Calculated properties

We ran ωB97M-V//ωB97X-D3(BJ) on the gas-phase dissociation Te(SH)⁻ → Te + SH⁻ (remark: not checked against measurements) and found that its D(0 K) is 2.00 eV. When the gas-phase dissociation ZrOF2⁺ → ZrOF⁺ + F is calculated with ωB97M-V//ωB97X-D3(BJ) (remark: not checked against measurements), the D(0 K) is 3.21 eV. When the gas-phase dissociation Fe(NO)2⁺ → Fe(NO) + NO⁺ is calculated with ωB97M-V//ωB97X-D3(BJ) (remark: not checked against measurements; unsure, as CCSD(T) disagrees; spin-contaminated; a ground state's spin is unsure), the D(0 K) is 3.69 eV. We ran ωB97M-V//ωB97X-D3(BJ) on the gas-phase dissociation Te(iPr)⁺ → Te⁺ + iPr (remark: not checked against measurements) and found that its D(0 K) is 2.94 eV. When the gas-phase fragmentation reaction [Ni(CO)3(OH2)]⁺ → [CO]⁺ + Ni(CO)2(OH2) is calculated with ωB97M-V//ωB97X-D3(BJ) (remark: not checked against measurements; the double hybrid and the other functionals disagree), the D(0 K) is 8.41 eV. We ran ωB97M-V//ωB97X-D3(BJ) on the gas-phase dissociation Fe(CO)4(SMe2)⁻ (in loosely held pieces) → Fe(CO)3(SMe2)⁻ + CO (remark: not checked against measurements; the double hybrid and the other functionals disagree) and found that its D(0 K) is 1.24 eV. When the gas-phase dissociation iPr-fmd⁺ (rearranged) → CH3CHNCHNCH(CH3)2⁺ + CH3 (parent molecule: the neutral radical of the N,N'-diisopropylformamidinato ligand) is calculated with ωB97M-V//ωB97X-D3(BJ) (remark: not checked against measurements), the D(0 K) is 3.88 eV. We ran ωB97M-V//ωB97X-D3(BJ) on the gas-phase dissociation OiPr⁺ (rearranged) → iPr⁺ + O (parent molecule: isopropoxyl radical) (remark: not checked against measurements) and found that its D(0 K) is 5.65 eV. We ran ωB97M-V//ωB97X-D3(BJ) on the gas-phase dissociation ZnMe(NEtMe)⁺ → Zn(NEtMe) + CH3⁺ (remark: not checked against measurements) and found that its D(0 K) is 5.78 eV. When the gas-phase dissociation GeH3(OSiMe3)⁺ → GeH2(OSiMe3) + H⁺ is calculated with ωB97M-V//ωB97X-D3(BJ) (remark: not checked against measurements), the D(0 K) is 7.89 eV. When the gas-phase dissociation AuCl(PMe3)⁺ → Au(PMe3) + Cl⁺ is calculated with ωB97M-V//ωB97X-D3(BJ) (remark: not checked against measurements), the D(0 K) is 8.81 eV. We ran ωB97M-V//ωB97X-D3(BJ) on the gas-phase dissociation SiH(NEt2)2⁺ → SiH(NEt2)⁺ + NEt2 (remark: not checked against measurements) and found that its D(0 K) is 4.80 eV. When removal of one neutral NiPr2 fragment from the free HfCl3(NiPr2)⁻ ion to leave HfCl3⁻ is calculated with ωB97M-V//ωB97X-D3(BJ) (remark: not checked against measurements), the D(0 K) is 3.60 eV. When the gas-phase dissociation WO2I2⁺ → WO2I + I⁺ is calculated with ωB97M-V//ωB97X-D3(BJ) (remark: not checked against measurements; includes a large, rough spin-orbit shift), the D(0 K) is 3.24 eV. We ran ωB97M-V//ωB97X-D3(BJ) on the gas-phase dissociation CuH(dmap)⁺ (rearranged) → Cu(dmap)⁺ + H (dmap: 1-dimethylamino-2-propoxo) (remark: not checked against measurements) and found that its D(0 K) is 4.18 eV. When the gas-phase fragmentation of GeClBr2⁺ to Cl⁺ and neutral GeBr2 is calculated with ωB97M-V//ωB97X-D3(BJ) (remark: not checked against measurements), the D(0 K) is 6.75 eV. When the gas-phase dissociation COS⁺ → CO + S⁺ is calculated with ωB97M-V//ωB97X-D3(BJ) (remark: not checked against measurements), the D(0 K) is 2.51 eV. When the gas-phase fragmentation reaction [HONO]⁺ → [OH]⁺ + NO (parent molecule: nitrous acid) is calculated with ωB97M-V//ωB97X-D3(BJ) (remark: not checked against measurements), the D(0 K) is 4.22 eV. When the dissociation of Rh(O)H⁻ into RhH and O⁻ in the gas phase is calculated with ωB97M-V//ωB97X-D3(BJ) (remark: not checked against measurements; unsure, as CCSD(T) disagrees; a ground state's spin is unsure), the D(0 K) is 3.80 eV. We ran ωB97M-V//ωB97X-D3(BJ) on the gas-phase dissociation SiF3(OMe)⁺ → SiF3 + OCH3⁺ (rearranged) (remark: not checked against measurements) and found that its D(0 K) is 1.42 eV. We ran ωB97M-V//ωB97X-D3(BJ) on the IF3⁻ + F dissociation channel of isolated IF4⁻ (remark: not checked against measurements) and found that its D(0 K) is 3.90 eV. We ran ωB97M-V//ωB97X-D3(BJ) on the dissociation of TiF3(NH2)⁻ into TiF2(NH2) and F⁻ in the gas phase (remark: not checked against measurements) and found that its D(0 K) is 3.59 eV. When the gas-phase dissociation SnMe3(NMe2)⁺ → SnMe3⁺ + NMe2 is calculated with ωB97M-V//ωB97X-D3(BJ) (remark: not checked against measurements), the D(0 K) is 2.02 eV. When the gas-phase fragmentation of IrClBr2⁺ to Cl⁺ and neutral IrBr2 is calculated with ωB97M-V//ωB97X-D3(BJ) (remark: not checked against measurements; a ground state's spin is unsure), the D(0 K) is 5.97 eV. We ran ωB97M-V//ωB97X-D3(BJ) on the unimolecular decomposition of gaseous Pd(PF3)⁻ to PF3 and the atomic anion Pd⁻ (remark: not checked against measurements) and found that its D(0 K) is 2.02 eV. When the dissociation of RuF⁻ into Ru and F⁻ in the gas phase is calculated with ωB97M-V//ωB97X-D3(BJ) (remark: not checked against measurements; includes a large, rough spin-orbit shift; unsure, as CCSD(T) disagrees; an atom's spin-orbit lowering may be too small), the D(0 K) is 2.35 eV. We ran ωB97M-V//ωB97X-D3(BJ) on the gas-phase dissociation Ir(allyl)(CO)⁻ → Ir(CO) + allyl⁻ (remark: not checked against measurements) and found that its D(0 K) is 3.54 eV. We ran ωB97M-V//ωB97X-D3(BJ) on the dissociation of SO3⁻ into SO2 and O⁻ in the gas phase (remark: not checked against measurements) and found that its D(0 K) is 4.16 eV. We ran ωB97M-V//ωB97X-D3(BJ) on anion fragmentation (SnH(NH2)3⁻ → SnH(NH2)2 + NH2⁻, gas phase) (remark: not checked against measurements; the ion is at best metastable) and found that its D(0 K) is 2.38 eV. When the gas-phase dissociation CF3C≡CH⁻ → CF3CC⁻ + H (parent molecule: 3,3,3-trifluoropropyne) is calculated with ωB97M-V//ωB97X-D3(BJ) (remark: not checked against measurements; the ion is at best metastable), the D(0 K) is 1.57 eV. When the gas-phase dissociation Zr(CH2Ph)Cl3⁺ (rearranged) → Zr(CH2Ph)Cl2⁺ (rearranged) + Cl is calculated with ωB97M-V//ωB97X-D3(BJ) (remark: not checked against measurements), the D(0 K) is 3.07 eV. We ran ωB97M-V//ωB97X-D3(BJ) on the gas-phase dissociation AlCl(NH3)⁻ (in loosely held pieces) → Al(NH3)⁻ (as loosely held pieces) + Cl (remark: not checked against measurements; the ion is at best metastable; a dipole-bound anion wouldn't show in this basis) and found that its D(0 K) is 5.01 eV.